{"formula": "(010)-oriented NdY₃S₆ surface", "sg": "No. 11", "case": "film thickness 5.9 Å", "xc": "HSE", "largest atomic spin magnetic moment [μB]": 2.851}
{"formula": "NiCr2TiO6", "sg": "R3", "xc": "SCAN+rVV10", "largest atomic spin magnetic moment [μB]": 2.852}
{"formula": "Ti₃VO₆", "sg": "No. 6", "xc": "HSE", "largest atomic spin magnetic moment [μB]": 1.781}
{"formula": "NpBr3", "sg": "P63/m", "case": "(0001) surface, 6.5 Å film", "xc": "HISS", "largest atomic spin magnetic moment [μB]": 3.861}
{"formula": "YTiSi2O7", "sg": "C2", "xc": "PBEsol+U", "largest atomic spin magnetic moment [μB]": 0.921}
{"formula": "Ni2P2O7", "sg": "C2/m", "xc": "PBEsol+SOC", "remark": "not the ground state", "largest atomic spin magnetic moment [μB]": 1.628, "max. abs. orbital moment on a single atom [μB]": 0.184}
{"formula": "NaMg7C12", "sg": "C2/m", "case": "close pair", "xc": "r²SCAN", "largest atomic spin magnetic moment [μB]": 0.076}
{"formula": "(100)-oriented BaEr₂NiO₅ surface", "sg": "No. 71", "case": "film thickness 5.5 Å", "xc": "GGA-PBEsol", "remark": "doubtful", "largest atomic spin magnetic moment [μB]": 2.858}
{"formula": "nickel monoxide", "sg": "No. 166", "measured": "ordered moment = 1.8 μB (NaCl type, rhombohedrally distorted, for Ni)", "xc": "GGA-PBEsol", "largest atomic spin magnetic moment [μB]": 1.307}
{"formula": "orthorhombic LuFeO3", "sg": "Pnma", "case": "(100) surface, 8.3 Å film", "xc": "HSE12s", "largest atomic spin magnetic moment [μB]": 4.271}
{"formula": "(010)-oriented AgNi₂GaF₈ surface", "sg": "No. 65", "case": "film thickness 10.1 Å", "xc": "HISS", "largest atomic spin magnetic moment [μB]": 1.819}
{"formula": "(001)-oriented copper(II) tungstate surface", "sg": "No. 14", "case": "film thickness 7.9 Å", "xc": "HSE", "remark": "not the ground state", "largest atomic spin magnetic moment [μB]": 0.773}
{"formula": "Y2Fe3Si", "sg": "P63/mmc", "case": "(10-10) surface, 8.8 Å film", "xc": "GGA-PBEsol", "remark": "doubtful: the result may have an error that comes from the set-up or the analysis", "largest atomic spin magnetic moment [μB]": 2.073}
{"formula": "SrB₂MnO₆", "sg": "No. 148", "xc": "MS1", "largest atomic spin magnetic moment [μB]": 2.758}
{"formula": "(100)-oriented BaCoTe₂O₈ surface", "sg": "No. 12", "case": "film thickness 4.2 Å", "xc": "r2SCAN+rVV10", "largest atomic spin magnetic moment [μB]": 0.753}
{"formula": "InMnF₃", "sg": "No. 12", "xc": "LDA+U", "remark": "not the ground state", "largest atomic spin magnetic moment [μB]": 4.674}
{"formula": "Fe5O8", "sg": "C2/m", "case": "(110) surface, 4.8 Å film", "xc": "r²SCAN", "largest atomic spin magnetic moment [μB]": 3.919}
{"formula": "(001)-oriented clinopyroxene manganese metagermanate surface", "case": "film thickness 5.2 Å", "xc": "EV93", "remark": "not the ground state", "largest atomic spin magnetic moment [μB]": 4.468}
{"formula": "theta-aluminium oxide", "case": "Re_{Al} (4-fold site), 12.5% Re-doped", "xc": "HSE", "remark": "doubtful: two programs disagree under PBEsol", "largest atomic spin magnetic moment [μB]": 1.125}
{"formula": "CsMnAs", "sg": "P4/nmm", "case": "Sb substituting for Mn, 1 in 8", "xc": "GGA-PBEsol", "largest atomic spin magnetic moment [μB]": 3.521}
{"formula": "La₃MoO₆", "sg": "No. 148", "case": "V_{Mo}⁰ (site 1 of 2), 40-atom supercell", "xc": "GGA-PBEsol", "remark": "not the ground state", "largest atomic spin magnetic moment [μB]": 1.494}
{"formula": "Sc4VFe3O12", "sg": "P-1", "xc": "HSE", "largest atomic spin magnetic moment [μB]": 4.146}
{"formula": "KCr₃S₅", "sg": "No. 12", "xc": "r²SCAN", "remark": "not the ground state", "largest atomic spin magnetic moment [μB]": 2.930}
{"formula": "V₂CdBr₆", "sg": "No. 12", "case": "two-dimensional crystal, number of layers: 2", "xc": "r2SCAN+D3(BJ)", "remark": "not the ground state", "largest atomic spin magnetic moment [μB]": 2.709}
{"formula": "(010)-oriented iron(II) pyrophosphate surface", "sg": "No. 12", "case": "film thickness 11.9 Å", "xc": "r2SCAN+rVV10", "largest atomic spin magnetic moment [μB]": 3.482}
{"formula": "(10-11)-oriented CoAs₂O₆ surface", "sg": "No. 162", "case": "film thickness 6.1 Å", "xc": "r2SCAN+rVV10", "remark": "not the ground state", "largest atomic spin magnetic moment [μB]": 2.633}
{"formula": "CsAgRuCl₆", "sg": "No. 149", "xc": "TASK", "largest atomic spin magnetic moment [μB]": 1.347}
{"formula": "Hf₂ZrSnSe₈", "sg": "No. 156", "case": "In_{Sn}, 1-in-4 replacement", "xc": "r2SCAN+rVV10", "largest atomic spin magnetic moment [μB]": 0.118}
{"formula": "(100)-oriented VAlO₃ surface", "sg": "No. 11", "case": "film thickness 14.7 Å", "xc": "HSE", "remark": "not the ground state", "largest atomic spin magnetic moment [μB]": 1.695}
{"formula": "CuTi2O5", "sg": "C2/c", "xc": "DFT-LDA", "largest atomic spin magnetic moment [μB]": 0.548}
{"formula": "(10-10)-oriented Li₃CeSb₂ surface", "sg": "No. 164", "case": "film thickness 15.7 Å", "xc": "HSE", "largest atomic spin magnetic moment [μB]": 0.993}
{"formula": "(010)-oriented Na₃ErCl₆ surface", "sg": "No. 14", "case": "film thickness 7.3 Å", "xc": "GGA-PBEsol", "largest atomic spin magnetic moment [μB]": 2.835}